We ran r²SCAN on triclinic zinc thiogallate [P-1] and found that its magnetization M is 0.00 μB/atom.

When triclinic Ni2PdSnO5 [P1] is calculated with r²SCAN+U+rVV10 (remark: the magnetic order is undecided), the magnetization M is 0.22 μB/atom.

When wurtzite-kesterite Ag2ZnSiS4 is calculated with r²SCAN+rVV10, the magnetization M is 0.00 μB/atom.

We ran r²SCAN on rhombohedral SrCaSi2F12 [R-3m] and found that its magnetization M is 0.00 μB/atom.

When monoclinic Au3SeF [P21/c] is calculated with r²SCAN+rVV10, the magnetization M is 0.00 μB/atom.

When monoclinic ordered Sn0.5Ge0.25Si0.25 [P2/m] is calculated with r²SCAN, the magnetization M is 0.00 μB/atom.

When Pt2MnIn [I4/mmm] is calculated with r²SCAN, the magnetization M is 1.10 μB/atom.

When cubic RaRhCuH6 [P213] is calculated with r²SCAN, the magnetization M is 0.00 μB/atom.

We ran r²SCAN on Co2ZnGa [I4/mmm] and found that its magnetization M is 0.00 μB/atom.

When orthorhombic CdAlSiAs3 [C2221] is calculated with HSE, the magnetization M is 0.00 μB/atom.

When orthorhombic MnBe6Al2 [Imm2] is calculated with r²SCAN, the magnetization M is 0.00 μB/atom.

We ran r²SCAN+U on Na6Co4O9Cl [Cm] and found that its magnetization M is 0.02 μB/atom.